hydrogenated amorphous silicon, with 10% H (modelled as H12Si108), reaction Si-Si + CH3OH → Si-OCH3 + H-Si of one molecule with one Si-Si bond, at one 2.29 Å bond picked as typical, with the attacked Si bonded to 2 H and 2 Si, and the leaving Si to 4 Si at angles of 101°, 103° and 132° to the bond, in the product by r2SCAN+rVV10 (remark: a learned potential made the glass; other bonds change too; the attacked bond doesn't fully break) => Bader charge on the attacked Si atom 2.13 e, Bader charge of the leaving silicon 0.25 e, Bader effective charge of the O atom originating from the molecule -1.39 e, Bader charge of the transferred hydrogen -0.76 e
short-circuited IrO₂(110)/P4mm-BaTiO₃(001)/IrO₂(110) heterostructure with O-terminated IrO₂ at both interfaces, 11 cation planes thick, ending in BaO, rutile IrO2 strained to fit the film, single domain, polarity named as it started, planes counted from the interface that the polarization points away from by r2SCAN+rVV10 (remark: not checked against measurements; the film didn't stay uniform, so its phase and any polarization are only the starting ones; an interface reacted) => local density of states at the Fermi energy in cation plane 1 0.028 per eV per cation, local density of states at the Fermi energy in cation plane 2 0.0027 per eV per cation, local density of states at the Fermi energy in cation plane 3 0.00016 per eV per cation, local density of states at the Fermi energy in cation plane 4 8.5e-05 per eV per cation, local density of states at the Fermi energy in cation plane 5 2.8e-06 per eV per cation, local density of states at the Fermi energy in cation plane 6 1.6e-05 per eV per cation
amorphous oxide with a metal composition of In:Ga:Zn = 3:2:1, Ga atom (bonded to 4 O; 3.22 Å from the defect) at interstitial H (charge +1; as a hydroxyl; nearest metals Ga at 2.4 Å, In at 2.5 Å, In at 2.8 Å, In at 2.9 Å and In at 3.0 Å) by HSE06 on r2SCAN geometries (remark: such values missed their lab check; a learned potential made the glass) => nuclear quadrupole coupling constant C_Q of ⁷¹Ga 11.6 MHz
the gas-phase dissociative electron attachment e⁻ + AsMe2(OiPr) → AsMe2 + OiPr⁻ by r2SCAN-D4//ωB97X-D3(BJ) (remark: not checked against measurements) => thermochemical threshold at 0 K 1.25 eV
Si substituting for Mo in amorphous Mo₂C, site-averaged by PBEsol on r2SCAN geometries (remark: not checked against measurements; a learned potential made the glass; some hops differ from the host atom's; sites were chosen for an easy hop of the host's atom) => defect-pair binding energy with a neighbouring V_Mo (positive: attractive, negative: repulsive) 0.15 eV
monoclinic HfO₂ [P2₁/c, no. 14], Fe interstitial defect (Feᵢ), N↑ − N↓ equivalent to 4 μB at q = +2 and 3 μB at q = +1 by HISS (remark: such barriers missed their lab check, and real ones can be far lower) => classical electron-capture energy barrier from the crossing of the configuration-coordinate curves, initial charge +2 0.61 eV, Marcus-theory energy barrier to electron capture, initial charge +2 0.54 eV
CH₃C(C)O/RhSi(011) (MnP-type, b < a < c setting, Si-terminated) with 15.2 Si/nm² preadsorbed, 1.58 nm² surface supercell by optB88-vdW//rev-vdW-DF2 (remark: the same calculation in rev-vdW-DF2 missed its lab check on clean surfaces; the surface itself rearranges) => formation energy referenced to gas-phase CH₄, H₂O and H₂ 2.75 eV, ΔΔE_ads vs. clean surface (positive = weaker binding) -0.31 eV
α-cristobalite SiO₂(101) surface with 4.9 single silanol groups per nm², Si atom (in C4H12NO3Si; bonded to O, N and C, and to O of the surface) of the adsorbed product of the step O-SiMe2(NMe2)* + O3 → O-SiMe(NMe2)(OOOMe)* (earlier: SiMe2(NMe2)2 binds at O-H and loses NMe2 as HNMe2), at a coverage of 0.61/nm² by r2SCAN+rVV10 (remark: the product may have lower forms) => Si-O bond distance 1.66 angstrom, Si-N bond distance 1.74 angstrom, Si-C bond distance 1.84 angstrom, d(Si–O_surf) 1.63 angstrom, Δz above the uppermost heavy atom of the adsorbate-free surface 1.5 angstrom
amorphous oxide with a metal composition of In:Ga:Zn = 5:1:3, Zn atom (bonded to 4 O; 3.94 Å from the defect) at an O vacancy holding one H (charge +1; as H on metal; the missing O was bonded to 1 In, 1 Ga and 1 Zn; nearest metals Ga at 1.7 Å, Zn at 1.8 Å, In at 2.3 Å, Zn at 3.4 Å and In at 3.5 Å) by LAK on r2SCAN geometries (remark: such values missed their lab check; a learned potential made the glass) => ⁶⁷Zn quadrupole coupling C_Q (eQV_zz/h) -22.3 MHz
wz-Al₀.₇₅Sc₀.₂₅N with Si and compensating vacancies on 6.25% and 2.08% of the cation lattice sites, respectively, (0001) film, +2% biaxial strain, Al₃₂Sc₁₂Si₃N₄₈ SQS cell, homogeneous polarization switching via the h-BN-like structure by DFT-LDA (remark: not checked against measurements) => activation barrier for ferroelectric switching 127.9 meV per formula unit, total energy change on polarization reversal with the dopant configuration frozen 0.0 meV per formula unit, ½ΔP on switching, c-axis component 103.0 μC/cm2
As on the dangling-bond Si site of N_2O≡Si•, near the Si₂N₂O-on-Si(001) interface, 3.4 Å into the a-Si₂N₂O from interface 2 by HSE (remark: one site in one model; shallow levels aren't counted) => most stable charge state over the full Si bandgap 0.00 e
O vacancy with Mg in place of Hf beside it near the interface of amorphous HfO2 on amorphous In2O3, 0.6 Å into the a-In₂O₃ from interface 1 by HISS (remark: one site in one model; a lower state of another sort isn't counted; a lower structure may be missing; a hybrid's energy for a metal is a doubtful reference; not checked against measurements) => passivation reaction energy (negative if exothermic) exchanging atoms with hcp Mg and hcp Hf (Fermi level at mid-gap of amorphous In2O3) 5.26 eV
β-Si3N4 [P63/m], Ag on Si's site, charge -1, spin 1, about Cs symmetry, nucleus: N with 2 Si at 1.64 to 1.66 Å and 1 Ag at 2.02 Å, 2.02 Å from the atom with the most spin, mean of 2 alike by PBEsol on HSE06 geometries => a_iso(¹⁴N) 4.31 MHz, ¹⁴N anisotropic hyperfine constant b (A∥ = a + 2b) 2.17 MHz, ¹⁴N quadrupole coupling constant e²qQ/h -1.33 MHz, N↑ − N↓ in the atom's Voronoi cell 0.181 electrons
amorphous HfO2 on amorphous InGa3Zn2O8, Ga vacancy with added 3 H (charge +3; spin moment 1 μB; 2.4 Å into the amorphous InGa3Zn2O8 from the interface; nearest its centre are In at 1.2 Å, O at 1.4 Å and H at 2.0 Å) in a stack by PBEsol on HSE06 geometries (remark: atoms' shifts narrowly missed their lab check; one small model of the interface; includes a wider rearrangement of the stack; an unsure alignment; atoms move off their sites) => defect-induced In 3d core-level binding-energy shift without final-state effects, for an individual atom 1.2 Å from the defect centre 0.64 eV, defect-induced O 1s core-level binding-energy shift without final-state effects, for an individual atom 1.4 Å from the defect centre 0.70 eV, defect-induced O 1s core-level binding-energy shift without final-state effects, for an individual atom 2.1 Å from the defect centre 0.70 eV, defect-induced O 1s core-level binding energy shift (initial-state approximation, single atom at 2.6 Å from the defect centre, lower-valued of 2 groups there) -0.31 eV, initial-state O 1s core-level shift (CLS) in binding energy due to the defect for a single atom at 2.6 Å from its centre (higher in value of 2 inequivalent sites there) 1.78 eV, defect-induced O 1s core-level binding-energy shift without final-state effects, for an individual atom 2.9 Å from the defect centre 3.19 eV
Mo on Al's site near the interface of amorphous Al2O3 on monolayer MoS2, 5.0 Å into the amorphous Al2O3 from interface 1, at a site bonded to 4 O by r2SCAN+rVV10 (remark: one site in one model; one charge is only metastable; the glass itself may hold the carrier; includes a wider rearrangement of the stack; not converged with the cell's size; the same calculation in HSE06 missed its lab check) => thermodynamic charge transition level ε(+3/+2) relative to the valence band maximum of monolayer MoS₂ -0.14 eV
individual Ta adatom on Ir(111) at +3% (tensile) in-plane biaxial strain by r2SCAN+rVV10 (remark: the program warned about an electronic state) => energy of the hcp hollow relative to the fcc hollow -0.343 eV